DFT results

Au<sub>7</sub>CuO<sub>24</sub>Se<sub>8</sub> (#2), wavelength: 1310, thickness: 1000, diameter: 30, bias: 2, gap: HSE06, bands: semilocal | HSE06, with r²SCAN's spin-orbit correction | calculated band gap in the photodiode 0.82 eV